Computed values

- TiSiO4 (titanium orthosilicate) (Cmmm, no. 65), (100) face, 9.4 Å thick layer: DFT (PBEsol) calculated VBM–CBM gap 0.59 eV
- TiGeSi(110) slab (F222, no. 22), 6.4 Å thick layer: DFT (PBE) DOS within ~0.2 eV of E_F 0.485 states/eV per atom
- ordered Hf0.5Ti0.5SiC2(11-20) slab (P3m1, no. 156), 4.9 Å thick layer: MACE-MPA-0+D3(BJ) (machine-learned potential) γ_surf 1.83 J/m²
- BaPtSb (P-6m2), (11-20) surface, 4.6 Å film: PET-MAD-S 1.6 (machine-learned potential) γ_surf 0.68 J/m²
- Si4CGe3 (Pm), neutral C vacancy (site 2 of 2), 32-atom cell: DFT (PBE) calculated energy separation between the highest filled and lowest empty states 0.000 eV
- In3GaN4 (P-43m): PET-MAD-S 1.6 (machine-learned potential) volume 14.4 Å³/atom
- HfGeTe4(110) slab (Cmc2_1, no. 36), 7.7 Å thick layer: DFT-LDA (remark: doubtful: it includes the strain energy of another functional's geometry) γ_surf 0.69 J/m²
- D022 VNi3 (I4/mmm), neutral Ni-on-V antisite, 36-atom cell: DFT (PBE) mean outward relaxation of the nearest neighbours around the defect 0.002 Å, maximum atomic displacement in the host lattice 0.025 Å